- CaPS3, V_P[0] defect in a sheet, 40-atom cell, μ_i = μ_i(pure element): PBEsol E_f 3.82 eV
- Cu2CdSnTe4 [I-42m], S_Te defect, S doping level: 6.25%: revPBE0 (remark: doubtful) calculated widest band gap in the vicinity of the Fermi level 1.283 eV
- Ba2Au4Ga3Sb [P-4m2], Ge_Sb defect, 1 out of 4: N12 D(E) averaged from about 0.4 eV below to about 0.4 eV above E_F 0.504 states/eV per atom
- CaYPd5Si2 [P4/mmm], V_Si[0] defect, 36-atom host supercell: HISS D(E) averaged from about 0.4 eV below to about 0.4 eV above E_F 0.342 states/eV per atom
- Rb6In5GeAs6 [C2/m], dopants close together: PBEsol (remark: doubtful) defect–defect interaction energy (negative if attractive) -0.126 eV
- FeCoPdNi [P4mm], Zn_Fe defect, 1 out of 8: r2SCAN D(E) averaged from about 0.4 eV below to about 0.4 eV above E_F 0.701 states/eV per atom, spin polarisation of the electronic states near the Fermi level -58.82 %, net spin magnetic moment per cell 45.09 μ_B, maximum spin magnetic moment on a single atom 3.148 μ_B
- Mg2YPt9 [P4/mmm], Cu_Mg defect, 1 out of 4: HSE06 (remark: doubtful: it includes the strain energy of another functional's geometry) energy of substitution 2.30 eV
- Ag2HgSiSe4 [I-42m], (100) slab, 5.8 Å thick film: r2SCAN surface energy γ 0.38 J m-2